Calculated properties

Task: estimate the vdW-DF3-opt2 result for Nb2ReS6 (space group Cm).
Answer: enthalpy of formation -1.14 eV atom⁻¹

Task: estimate the LDA result for monoclinic BiIn$_{5}$S$_{9}$ (space group Cm) (remark: doubtful: it includes the strain energy of another functional's geometry).
Answer: enthalpy of formation -0.69 eV atom⁻¹

Task: estimate the MS-PBEl result for Pb4Zn4Se7Te (space group P3m1) (remark: doubtful: it includes the strain energy of another functional's geometry).
Answer: enthalpy of formation -0.42 eV atom⁻¹

Q: What does MS0 give for trigonal Al$_{2}$TiLaO$_{6}$ (space group P$\bar{3}$m1) (remark: doubtful: it includes the strain energy of another functional's geometry)?
A: The enthalpy of formation is -3.10 eV atom⁻¹.